DFT results

| Compound | Case | Method | Remark | ΔE$_{vac}$ vs. the unmodified surface (referenced to the potential deep in the slab) [eV] |
|---|---|---|---|---|
| Si(111), with one OH on each top Si atom, after replacing 0.9 OH per nm² by Cl | 1.15 nm² cell | r²SCAN+rVV10 | this method missed its lab check on level shifts | 0.24 |
| initially bare α-Al$_2$O$_3$(1$\bar{1}$02) with 1.6 × 10¹⁴ O atoms/cm² each replaced by 2 Br | 1.22 nm² cell | HSE06//r²SCAN+rVV10 | a rebuilt layer, which a real surface needn't reach | 0.83 |